DFT results

Compound	Space group	System	Functional	Calculated band gap [eV]	experiment
BiAsF10	P4/m	-	PBE+D3(BJ)	2.25	-
BiSbSeTe2	R3m	sheet, 3 layers	HSE06@PBE	0.50	-
cubic boron arsenide	-	-	PBE+rVV10L	1.15	band gap 1.82 eV (zincblende)
hexagonal Laves phase Mg2Ca(10-10) surface	-	slab thickness = 5.4 Å	DFT (r2SCAN)	0.00	-